Formula  Space group  System  Functional  Remark  Result
amorphous In-Zn oxide (In:Zn = 1:3)  -  O atom (neighbours Zn at 1.87 Å (which has 3 O), Zn at 2.06 Å (5 O), In at 2.09 Å (5 O), Zn at 2.13 Å (5 O); 2.45 Å from the defect) at an O vacancy (charge +2; the missing O was bonded to 1 In and 3 Zn; nearest metals Zn at 2.0 Å, Zn at 2.3 Å, In at 2.6 Å, Zn at 2.7 Å and Zn at 3.3 Å)  r2SCAN ΔSCF  not checked against measurements; a learned potential made the glass; without the cell's charged background, about 0.2 eV higher per unit of positive charge  core-level O 1s binding-energy shift (relative to its element's mean in the defect-free film) 0.17 eV
amorphous InGaZnO_x (In/Ga/Zn molar ratio 1/3/2)  -  Ga atom (neighbours O at 1.84, 1.84 and 1.84 Å; H at 1.64 Å; nearest metal Zn at 2.97 Å; 1.64 Å from the defect) at an O vacancy holding two H (charge 0; as two H on metals; the missing O was bonded to 2 In, 1 Ga and 1 Zn; nearest metals In at 1.6 Å, Ga at 1.8 Å, Zn at 2.7 Å, In at 3.3 Å and Ga at 3.8 Å)  LAK ΔSCF on r2SCAN geometries  not checked against measurements; a learned potential made the glass; the structure isn't a minimum in HSE06; includes a lasting rearrangement of the glass  core-level Ga 2p binding-energy shift (relative to its element's mean in the defect-free film) -0.14 eV
HfZrO4  Cmmm, no. 65  Na interstitial defect  DFT (r2SCAN)  a lower state may be missing  unpaired electrons (charge +1) 0.0; unpaired electrons (charge 0) 1
amorphous In-Zn oxide (In:Zn = 5:1)  -  O atom (neighbours In at 2.06 Å (which has 6 O), In at 2.09 Å (5 O), In at 2.11 Å (6 O); 2.67 Å from the defect) at an O vacancy holding one H (charge -1; as H on metal; the missing O was bonded to 3 In; nearest metals In at 1.9 Å, In at 2.0 Å, In at 2.4 Å, In at 2.7 Å and Zn at 4.0 Å)  HSE06 on r2SCAN geometries  such values missed their lab check; a learned potential made the glass; the structure isn't a minimum in HSE06; it may ionize in a larger cell; metals trap two of the electrons, and in HSE06 such forms are almost never as stable as charge +1  quadrupole coupling C_Q of ¹⁷O 4.09 MHz; field-gradient asymmetry η 0.56